Simulation summary

According to rev-vdW-DF2, gaseous Mg(thd)2(tmeda) (from the crystal with space group P21/c, 4 formula units per primitive cell, an ordered model of a disordered crystal) has a net dipole moment of 2.92 D, an average magnesium–oxygen bond length of 2.026 angstrom and an average magnesium–nitrogen bond length of 2.300 angstrom.
According to ωB97M-V without VV10//ωB97X-D3(BJ), gaseous BMe(OiPr) (name: isopropoxo(methyl)boron) has a magnitude of the dipole moment of 1.27 D.
At the scalar-relativistic r2SCAN level, an isolated pair of neutral Ca and Ti atoms (lowest electronic state found, positive if the Ti end is positive) shows a μ at 1.1 Å separation of 0.45 D, a μ at 1.2 Å separation of 0.20 D, a μ at 1.3 Å separation of -0.17 D, a μ at 1.4 Å separation of -0.58 D, a μ at 1.5 Å separation of -0.99 D and a μ at 1.6 Å separation of -1.33 D.
At the scalar-relativistic r2SCAN level, an isolated pair of neutral I and Os atoms (lowest electronic state found, positive if the Os end is positive) shows a μ at 0.9 Å separation of -4.22 D, a μ at 1 Å separation of -3.13 D, a μ at 1.1 Å separation of -1.93 D, a μ at 1.2 Å separation of -2.06 D, a μ at 1.3 Å separation of -1.31 D and a μ at 1.4 Å separation of -0.64 D.
At the PBE0-D3(BJ) level, gaseous WF3 shows a μD of 0.00 D, a highest occupied molecular orbital energy of -6.55 eV, a theoretical H-L gap of 3.79 eV, a zero-point vibrational energy of 15.3 kJ mol⁻¹ and a molar entropy in the standard state at 298 K of 318 J/(mol K).
According to ωB97M-V without VV10//ωB97X-D3(BJ), gaseous ZrS (name: zirconium monosulfide) (remark: a ground state's spin is unsure; spin-contaminated) has a magnitude of the dipole moment of 4.78 D.
At the ωB97M-V without VV10//ωB97X-D3(BJ) level, gaseous MnOBr2 (name: dibromooxomanganese) shows a magnitude of the dipole moment of 0.27 D.
According to PBE0-D3(BJ), gaseous Nb(NtBu)(NEt2)3 has a magnitude of the dipole moment of 1.06 D, a highest occupied molecular orbital (HOMO) energy of -5.56 eV, a theoretical H-L gap of 5.30 eV, a ZPVE of 1424.1 kJ mol⁻¹, a molar entropy under standard conditions of pressure, 298 K of 792 J/(mol K) and a harmonic wavenumber of the most intense infrared absorption of 1317 1/cm.
According to PBE0-D3(BJ), gaseous [BeBr2]2 has a magnitude of the dipole moment of 0.00 D, a highest occupied molecular orbital (HOMO) energy of -8.31 eV, a theoretical H-L gap of 7.41 eV, a ZPVE of 22.9 kJ mol⁻¹, a molar entropy under standard conditions of pressure, 298 K of 405 J/(mol K) and a harmonic wavenumber of the most intense infrared absorption of 767 1/cm.
According to rev-vdW-DF2, gaseous AlC9H21S3, the monomer of Al2(C3H7S)6 (C3H7S has SMILES CC(C)[S-]) (from the crystal with space group P-1, 1 formula unit per primitive cell, an ordered model of a disordered crystal) has a net dipole moment of 0.02 D.
At the PBE0-D3(BJ) level, gaseous Si(CF3)(NMe2)3 shows a magnitude of the dipole moment of 3.16 D, a highest occupied molecular orbital (HOMO) energy of -6.42 eV, a theoretical H-L gap of 6.09 eV, a ZPVE of 691.9 kJ mol⁻¹, a molar entropy under standard conditions of pressure, 298 K of 584 J/(mol K) and a harmonic wavenumber of the most intense infrared absorption of 2992 1/cm.
According to scalar-relativistic r2SCAN, an isolated pair of neutral V and In atoms (lowest electronic state found, positive if the In end is positive) has a μ at 2 Å separation of -1.36 D, a μ at 2.2 Å separation of -1.66 D and a μ at 2.4 Å separation of -1.81 D.